{"compound": "V8Cr3W", "space_group": "C2/m", "method": "PBEsol", "mean bond length at the Cr site for 14-fold coordination [Å]": 2.702, "mean bond length at the W site for 14-fold coordination [Å]": 2.712}